Computed values

We ran DFT (r2SCAN) on the (11-20) surface of Cr4ZnC2P [P-6m2] (4.3 Å film) (remark: doubtful: it includes the strain energy of another functional's geometry) and found that its surface energy is 2.0 J/m².

We ran DFT (PBEsol) on a neutral missing Sc atom (V_Sc) (next to 2 Co and 6 Ru) in Sc6Ru5Co [Immm, orthorhombic] (24-atom cell, from the pure elements) and found that its formation energy is 4.9 eV.